When tetragonal (P42/nmc) HfO2 with Mg on 9.38% of the cation sites and compensating vacancies on 4.69% of the O sites (stress-free, one quasi-random Hf29Mg3O61 cell) is calculated with r2SCAN+rVV10 (remark: the tetragonal cell is distorted, and is tetragonal only on average; nearer to cubic than to tetragonal), the volume per cation site is 32.62 Å^3.